We ran PET-MAD-S 1.6 (machine-learned potential) on the (010) surface of Th2SiGe (space group Pmc21) (11.7 Å film) and found that its surface energy is 1.45 J/m².